crystal, space group, functional, heat of formation [eV atom⁻¹]
ThAsTe, P4/nmm, r2SCAN+rVV10, -1.37